First-principles data

hcp Ag [P6₃/mmc] was studied in r2SCAN+rVV10, where its density of states within about 0.4 eV of the Fermi energy equals 0.267 states/eV per atom.
Within HISS, Fe2Pd5 [C2/c] is found to have a density of states within about 0.4 eV of the Fermi energy of 0.254 states/eV per atom, a spin polarisation in the vicinity of the Fermi level of -27.71 % and a highest spin magnetic moment among all atomic sites of 3.602 μ_B.
The point defect V_Cu⁰ in cubic perovskite CuKF₃ (40-atom cell) was studied in MS-PBEl, where its density of states within about 0.4 eV of the Fermi energy equals 0.306 states/eV per atom.
Within r2SCAN+SOC, the point defect Nb_Cu⁰ in Cu₄IrNb [F4̄3m] (24-atom cell) is found to have a density of states within about 0.4 eV of the Fermi energy of 0.478 states/eV per atom.
Within MS0, the point defect Au_Ni (11-fold site) in NiV [Pnma] (1 in 16) is found to have a density of states within about 0.4 eV of the Fermi energy of 0.943 states/eV per atom.
Sn₈Cu₇Au [P2/m] was studied in PBEsol+D3(BJ), where its density of states within about 0.4 eV of the Fermi energy equals 0.336 states/eV per atom.
Al₁₂Mo [Im3̄] was studied in MS-PBEl, where its density of states within about 0.4 eV of the Fermi energy equals 0.324 states/eV per atom.
A neutral V-on-Au antisite in V5Au [Cmmm] (24-atom cell) was studied in r2SCAN, where its density of states within about 0.4 eV of the Fermi energy equals 1.021 states/eV per atom.
Within HSE06, the point defect V_In⁰ in In₂CuAu₉ [P4/mmm] (24-atom cell) is found to have a density of states within about 0.4 eV of the Fermi energy of 0.245 states/eV per atom.
Fe₃Zr₂Si [P6₃/mmc] was studied in WC, where its density of states within about 0.4 eV of the Fermi energy equals 0.707 states/eV per atom, its spin polarisation in the vicinity of the Fermi level equals -13.78 % and its highest spin magnetic moment among all atomic sites equals 1.511 μ_B.
Within r2SCAN+SOC, Fe substituting for Mn in EuCu3Mn4O12 [Im-3] (1 in 8) (remark: not the ground state) is found to have a density of states within about 0.4 eV of the Fermi energy of 0.264 states/eV per atom, a net spin magnetic moment per cell of 44.79 μ_B, a highest spin magnetic moment among all atomic sites of 5.991 μ_B and a maximum absolute local orbital moment of 0.430 μ_B.
Within PBEsol, the point defect V_In⁰ (next to 12 Sr) in In₃Sr₇O₂ [P2/m] (24-atom cell) is found to have a density of states within about 0.4 eV of the Fermi energy of 0.400 states/eV per atom.